DFT results

r2SCAN predicts that LaZn3 (space group #63) has a product of resistivity and electron mean free path along the least favourable axis of 16.2 ×10⁻¹⁶ Ω m².
r2SCAN predicts that Ba9In3O2 (space group #164) has a product of resistivity and electron mean free path along the least favourable axis of 33.6 ×10⁻¹⁶ Ω m² and a spin polarisation of the current of -37 %.
r2SCAN gives Zr8Co3Au (space group C222) a product of resistivity and electron mean free path along the least favourable axis of 23.3 ×10⁻¹⁶ Ω m² and a spin polarisation of the current of -7 %.
r2SCAN predicts that Ti2PdAl (space group #123) has a product of resistivity and electron mean free path along the least favourable axis of 20.8 ×10⁻¹⁶ Ω m².
r²SCAN+rVV10 predicts that HgTl2S (space group #160) has a product of resistivity and electron mean free path along the least favourable axis of 148 ×10⁻¹⁶ Ω m².
r2SCAN predicts that Hf8C3N4 (space group #12) has a product of resistivity and electron mean free path along the least favourable axis of 25.8 ×10⁻¹⁶ Ω m².
r2SCAN gives Sc4Co2Ga5 (space group #10) a product of resistivity and electron mean free path along the least favourable axis of 29.4 ×10⁻¹⁶ Ω m² and a spin polarisation of the current of 18 %.
r2SCAN gives Zr6CuAg (space group I4/mmm) a product of resistivity and electron mean free path along the least favourable axis of 30.3 ×10⁻¹⁶ Ω m².
r2SCAN predicts that GdNi2GeSi (space group #107) has a product of resistivity and electron mean free path along the least favourable axis of 11.9 ×10⁻¹⁶ Ω m².
r2SCAN gives WMoCr (space group #107) a product of resistivity and electron mean free path along the least favourable axis of 11.2 ×10⁻¹⁶ Ω m².
r2SCAN gives Ca2AgIn5 (space group Cmcm) a product of resistivity and electron mean free path along the least favourable axis of 46.6 ×10⁻¹⁶ Ω m².
r2SCAN predicts that VRh6Pd (space group P4/mmm) has a product of resistivity and electron mean free path along the least favourable axis of 8.19 ×10⁻¹⁶ Ω m².
r2SCAN predicts that La2Pd4ZnAs3 (space group #115) has a product of resistivity and electron mean free path along the least favourable axis of 33.3 ×10⁻¹⁶ Ω m².
r2SCAN gives Pd8CuBi2 (space group #12) a product of resistivity and electron mean free path along the least favourable axis of 16.1 ×10⁻¹⁶ Ω m².
r²SCAN+U predicts that K3FeOs2O9 (space group P-3m1) has a product of resistivity and electron mean free path along the least favourable axis of 365 ×10⁻¹⁶ Ω m².
r2SCAN gives LaRu2B2 (space group #70) a product of resistivity and electron mean free path along the least favourable axis of 34.8 ×10⁻¹⁶ Ω m².
r2SCAN gives Ca4Ag2Sn (space group #166) a product of resistivity and electron mean free path along the least favourable axis of 34.5 ×10⁻¹⁶ Ω m².
r2SCAN gives ScMoB3 (space group Cmcm) a product of resistivity and electron mean free path along the least favourable axis of 29.7 ×10⁻¹⁶ Ω m².
r2SCAN gives CaPd6Cu6 (space group #71) a product of resistivity and electron mean free path along the least favourable axis of 18.5 ×10⁻¹⁶ Ω m².
r2SCAN gives BaTiRhP2 (space group #119) a product of resistivity and electron mean free path along the least favourable axis of 101 ×10⁻¹⁶ Ω m².
r2SCAN predicts that Zr2Mn (space group #12) has a product of resistivity and electron mean free path along the least favourable axis of 46.7 ×10⁻¹⁶ Ω m².
r²SCAN+rVV10 gives KCeVS4 (space group P21/m) a product of resistivity and electron mean free path along the least favourable axis of 438 ×10⁻¹⁶ Ω m² and a spin polarisation of the current of 100 %.
r2SCAN gives Mg6Cu2Ag (space group #71) a product of resistivity and electron mean free path along the least favourable axis of 19.0 ×10⁻¹⁶ Ω m².
r2SCAN gives Y3In4 (space group #148) a product of resistivity and electron mean free path along the least favourable axis of 27.1 ×10⁻¹⁶ Ω m².